With GGA-PBE, we obtain for C2 N3 Nb3 Zr2 (space group I4mm) (+1.5% (100) biaxial strain) an average DOS within approximately ±0.2 eV of the Fermi level of 0.375 states/eV per atom, a strain energy Es of 7.909 meV per atom and a mean in-plane normal stress in the tension-positive convention of 7.114 GPa.
With GGA-PBE, we obtain for F6 Li1 Pt1 (space group R-3) (+0.75% (0001) biaxial strain) an average DOS within approximately ±0.2 eV of the Fermi level of 0.982 states/eV per atom, a strain energy Es of 0.219 meV per atom and a mean in-plane normal stress in the tension-positive convention of 0.230 GPa.
Calculations on CuVOSe (space group Pmm2) with GGA-PBEsol yield an average DOS within approximately ±0.2 eV of the Fermi level of 0.559 states/eV per atom, a mean Fermi velocity ⟨vF⟩ of 2.877 10⁵ m/s, a spin polarization near the Fermi level of 61.38 % and a maximum atom-resolved spin moment of 1.657 μ_B.
With TPSS, we obtain for Si5C4Ge (space group P3m1) an average DOS within approximately ±0.2 eV of the Fermi level of 0.119 states/eV per atom.